Computed values

We ran r2SCAN with HSE06 band edges on the v_{Cd} defect in ordered Cd0.2Zn0.8O [I-4m2, No. 119] (remark: further charges may be stable) and found that its 300 K emission peak width (FWHM) for capture of a CBM electron by the -1 charge state is 0.35 eV.

When the H_{i} defect in krieselite (Al2GeO4F2) (in the growth limit that most favours this defect) is calculated with r2SCAN with HSE06 band edges, the midgap formation energy is 1.05 eV.

We ran r2SCAN+rVV10 with HSE06 band edges on Mg on Cu's site in Cu2CdGeTeSe3 [Cm] (in the growth that favours it most) (remark: further charges may be stable) and found that its midgap formation energy is 0.62 eV.

When the (112) facet of Tm2(C2O4)3·6H2O [P-1, No. 2] (terminated by 2 O over H, from the bulk band edges) is calculated with HSE06 (remark: 4f levels left out), the VBM depth below vacuum is 7.91 eV.

We ran HSE06 on the v_{Sn} defect in Ruddlesden–Popper Ba3Sn2O7 (remark: further charges may be stable) and found that its ε(4+/2+) − Ev is 0.56 eV, its Ec − ε(4+/2+) is 2.98 eV, its ε(2+/0) − Ev is 1.06 eV, its Ec − ε(2+/0) is 2.48 eV, its ε(0/-) − Ev is 1.45 eV and its Ec − ε(0/-) is 2.09 eV.

When monoclinic Cu2SiS3 is calculated with r2SCAN, the atomic volume is 17.4 Å^3/atom.

When the (11-20) facet of Mg2InTaO6 [R3, No. 146] (terminated by 2 O over O, from the bulk band edges) is calculated with r2SCAN, the electron affinity χ is 3.19 eV.

We ran r2SCAN on the (001) facet of monoclinic calcium gallate (terminated by 2 O over O, O, Ga, Ga, CaGa and Ga, from the bulk band edges) and found that its electron affinity χ is 3.88 eV.